Calculated properties

1. MnCrW2 (space group Fm-3m): HSE06 (remark: doubtful) elastic Debye temperature θD 460.3 K
2. AgCo4Ir (space group P3m1): PBEsol net magnetic moment μ 1.14 μB/atom